First-principles data

## BaGeSiS4 (space group P21/m), F-for-S substitution (F_S), Wyckoff position 4f (0.29, 0.5, 0.59)
r²SCAN+rVV10 with HSE06 band edges results
transition level ε(1+/1-) measured from the VBM: 2.04 eV
transition level ε(1+/1-) measured down from the CBM: 1.35 eV

## AlAg2BS4 (space group I-4), F-for-S substitution (F_S)
DFT-HSE06 results
remark: further charges may be stable
transition level ε(1+/1-) measured from the VBM: 2.23 eV
transition level ε(1+/1-) measured down from the CBM: 1.00 eV

## Ba2LaAg5S6 (space group C2/m), Eu on La's site
r²SCAN with HSE06 band edges results
acceptor ionization energy (0/1-): 0.56 eV
transition level ε(0/1-) measured down from the CBM: 1.70 eV

## monoclinic hafnium dioxide, Ti–vacancy defect pair (Ti_Hf–V_Hf)
DFT-HSE06 results
remark: the host may rearrange around Ti_Hf–v_Hf(-1); the host may rearrange around Ti_Hf–v_Hf(-2); Ti_Hf–v_Hf can rearrange into a lower defect
transition level ε(1-/2-) measured from the VBM: 1.97 eV
transition level ε(1-/2-) measured down from the CBM: 3.72 eV

## AgLa3O6 (space group P2/m), interstitial O (O_i)
r²SCAN with HSE06 band edges results
transition level ε(1-/2-) measured from the VBM: 1.93 eV
transition level ε(1-/2-) measured down from the CBM: 0.54 eV

## wurtzite AlN (space group P63mc), Ge on Al's site next to interstitial H
DFT-r2SCAN results
transition level ε(2+/0) measured from the VBM: 2.07 eV
transition level ε(0/2-) measured from the VBM: 4.51 eV

## Mg2Si2AsP3 (space group C2), P vacancy (V_P), 4c (0.25, 0.26, 0.71)
DD-RSH-CAM results
acceptor ionization energy (0/1-): 1.45 eV
transition level ε(0/1-) measured down from the CBM: 0.64 eV

## SrO3 (space group Aea2), Cl-for-O substitution (Cl_O), Wyckoff 8b, (x, y, z) = (0.12, 0.14, 0.62)
r²SCAN with HSE06 band edges results
remark: further charges may be stable
acceptor ionization energy (0/1-): 1.99 eV
transition level ε(0/1-) measured down from the CBM: 2.49 eV

## InGaZnO4 (indium gallium zinc oxide) (space group P2/m), Zn–vacancy defect pair (Zn_Ga–V_Ga), chemically ordered alloy
DFT-r2SCAN results
remark: the host may rearrange around Zn_Ga–v_Ga(0); the host may rearrange around Zn_Ga–v_Ga(-1)
acceptor ionization energy (0/1-): 0.74 eV

## zinc blende ZnSe (space group F-43m), zinc divacancy (V_Zn–V_Zn)
DFT-HSE06 results
remark: v_Zn–v_Zn can rearrange into a lower defect
transition level ε(2-/3-) measured from the VBM: 1.54 eV
transition level ε(2-/3-) measured down from the CBM: 0.87 eV
transition level ε(3-/4-) measured from the VBM: 2.25 eV
transition level ε(3-/4-) measured down from the CBM: 0.16 eV

## monoclinic yttrium orthoniobate, Zr-for-Y substitution (Zr_Y)
r²SCAN with HSE06 band edges results
remark: further charges may be stable
transition level ε(1+/0) measured from the VBM: 4.25 eV
donor ionization energy (1+/0): 0.99 eV

## hawleyite (cadmium(II) sulfide), Ti interstitial (Ti_i)
r²SCAN with HSE06 band edges results
remark: further charges may be stable
transition level ε(4+/3+) measured from the VBM: 0.56 eV
transition level ε(4+/3+) measured down from the CBM: 1.55 eV